First-principles data

According to HSEsol, NbPdSi (Pnma) has a mean density of states in a window of roughly ±0.4 eV centred on E_F of 0.415 states/eV per atom.
At the HSEsol level, Ni2Zr3Ge4 (C2/m) shows a mean density of states in a window of roughly ±0.4 eV centred on E_F of 0.355 states/eV per atom.
At the DFT-LDA level, a Fe atom occupying a Ni lattice site (site 2 of 3) in nickel monoaluminide (NiAl) (P3m1) (16.7% Fe) shows a mean density of states in a window of roughly ±0.4 eV centred on E_F of 0.656 states/eV per atom, a spin polarization P close to the Fermi level of -13.76 %, a total spin magnetic moment of the cell of 2.519 Bohr magnetons and a maximum spin magnetic moment on a single atom of 2.226 Bohr magnetons.
According to DFT (PBEsol), a Sn atom occupying a Ga lattice site in NbRhCoGa (I-4m2) (20% Sn) has a mean density of states in a window of roughly ±0.4 eV centred on E_F of 0.630 states/eV per atom.
According to LAK, Ti3IrRhIn3 (P-6) has a mean density of states in a window of roughly ±0.4 eV centred on E_F of 0.470 states/eV per atom.
According to r2SCAN meta-GGA, a neutral Sn vacancy in CuAuSn (F-43m) (24-atom cell) (remark: doubtful) has a mean density of states in a window of roughly ±0.4 eV centred on E_F of 0.366 states/eV per atom.
At the HISS level, Ca substituting for Sr in SrFeB (P4/nmm) (1 in 8) shows a mean density of states in a window of roughly ±0.4 eV centred on E_F of 0.405 states/eV per atom, a spin polarization P close to the Fermi level of 7.17 %, a total spin magnetic moment of the cell of 12.78 Bohr magnetons and a maximum spin magnetic moment on a single atom of 1.802 Bohr magnetons.
According to r2SCAN meta-GGA, ZrTiV2N4 (R3m) has a mean density of states in a window of roughly ±0.4 eV centred on E_F of 0.601 states/eV per atom.
At the DFT-LDA level, Sc6As2Te3Se (C2/m) shows a mean density of states in a window of roughly ±0.4 eV centred on E_F of 0.527 states/eV per atom.
According to r2SCAN meta-GGA, Pd4Pt4Si (Cm) has a mean density of states in a window of roughly ±0.4 eV centred on E_F of 0.916 states/eV per atom.
According to mTASK, a neutral Zr vacancy (4-fold site) in Zr5TaGe4 (P4/m) (30-atom cell) has a mean density of states in a window of roughly ±0.4 eV centred on E_F of 0.484 states/eV per atom.
According to r2SCAN meta-GGA, an In atom occupying a Mo lattice site in A15 trimolybdenum silicide (1 in 24) has a mean density of states in a window of roughly ±0.4 eV centred on E_F of 0.490 states/eV per atom.
At the r2SCAN meta-GGA level, a neutral Pt vacancy (7-fold site) in La3Rh2Pt7 (C2/m) (36-atom cell) shows a mean density of states in a window of roughly ±0.4 eV centred on E_F of 0.712 states/eV per atom.
At the HSE06 hybrid DFT level, a neutral S self-interstitial in Ba2S (P4/nmm) (24-atom cell) shows a mean density of states in a window of roughly ±0.4 eV centred on E_F of 0.601 states/eV per atom.
According to TPSS, a Sn atom occupying an In lattice site in Cu3Au-type Sc3In (1 in 8) has a mean density of states in a window of roughly ±0.4 eV centred on E_F of 1.435 states/eV per atom.
At the rVV10 level, an In atom occupying a Sn lattice site in Zr5ZnSn3 (P63/mcm) (1 in 12) shows a mean density of states in a window of roughly ±0.4 eV centred on E_F of 0.759 states/eV per atom.
At the r2SCAN+D3(BJ) level, a N atom occupying a C lattice site (site 1 of 2) in ZrTi5C6 (C2/m) (1 in 18) shows a mean density of states in a window of roughly ±0.4 eV centred on E_F of 0.148 states/eV per atom.
At the r2SCAN meta-GGA level, a vanadium atom occupying a Ti lattice site (site 4 of 4) in ordered Hf0.125Ti0.875N (C2/m) (1 in 21) shows a mean density of states in a window of roughly ±0.4 eV centred on E_F of 0.424 states/eV per atom.
According to r2SCAN+D3(BJ)-ATM, LaYSbO2 (I4mm) has a mean density of states in a window of roughly ±0.4 eV centred on E_F of 0.153 states/eV per atom.
At the DFT (PBEsol) level, a neutral Ni-on-Ir antisite in CuNiIrS4 (Imma) (28-atom cell) shows a mean density of states in a window of roughly ±0.4 eV centred on E_F of 0.518 states/eV per atom.
According to HSE06 hybrid DFT, a Sn atom occupying an Al lattice site (site 2 of 4) in Mo3Al8 (C2/m) (1 in 24) has a mean density of states in a window of roughly ±0.4 eV centred on E_F of 0.129 states/eV per atom.
At the rMS-RPBEl level, WVS3Te (P3m1) shows a mean density of states in a window of roughly ±0.4 eV centred on E_F of 0.240 states/eV per atom, a spin polarization P close to the Fermi level of -38.65 % and a maximum spin magnetic moment on a single atom of 0.948 Bohr magnetons.
At the r2SCAN meta-GGA level, a neutral Cu vacancy in Cu3SbSe4 (P-43m) (32-atom cell) shows a mean density of states in a window of roughly ±0.4 eV centred on E_F of 0.472 states/eV per atom.
According to HISS, neutral antisite Ga on the Cu sublattice in CuGa2Te4 (P-42m) (28-atom cell) has a mean density of states in a window of roughly ±0.4 eV centred on E_F of 0.302 states/eV per atom.